Computed values

amorphous silicon-carbon-hydrogen (5 at.% Si, 84 at.% C and 11 at.% H, 2.723 g/cm3) was studied in r2SCAN+rVV10 (remark: a learned potential made the glass), where its modulus of elasticity in tension equals 407 GPa, its mean coordination number equals 3.52, its mean bond length equals 1.551 Å, its formation energy relative to the pure elements equals 0.522 eV per atom and its mean normal stress (positive in compression) equals 7.2 GPa. amorphous B-C (50 at.% C, balance B, 2.507 g/cm3) was studied in r2SCAN+rVV10 (remark: a learned potential made the glass), where its modulus of elasticity in tension equals 334 GPa, its mean coordination number equals 4.04, its mean bond length equals 1.620 Å, its formation energy relative to the pure elements equals 0.368 eV per atom and its mean normal stress (positive in compression) equals 3.1 GPa. Within r2SCAN+rVV10, amorphous carbon-hydrogen (95 at.% C and 5 at.% H, 2.406 g/cm3) (remark: a learned potential made the glass) is found to have a modulus of elasticity in tension of 310 GPa, a mean coordination number of 3.12, a mean bond length of 1.433 Å, a formation energy relative to the pure elements of 0.541 eV per atom and a mean normal stress (positive in compression) of 3.9 GPa. amorphous silicon-carbon-nitrogen-hydrogen (20 at.% Si, 15 at.% C, 15 at.% N and 50 at.% H, 1.831 g/cm3) was studied in r2SCAN+rVV10 (remark: a learned potential made the glass), where its modulus of elasticity in tension equals 57.6 GPa, its mean bond length equals 1.792 Å, its formation energy relative to the pure elements equals -0.359 eV per atom and its mean normal stress (positive in compression) equals 1.7 GPa.